With HSE06, we obtain for YRh2Sn in I4/mmm (remark: doubtful: differences from other cells or methods may come from unequal k-meshes, smearings or other settings; without LO-TO splitting) a maximum zone-center phonon frequency (no LO-TO splitting) of 214 1/cm. With r2SCAN, we obtain for FeSi-type RuSi in P213 (+3% uniaxial strain along [001]) a lowest optical phonon frequency at Γ (imaginary shown as negative) of 163.6 1/cm.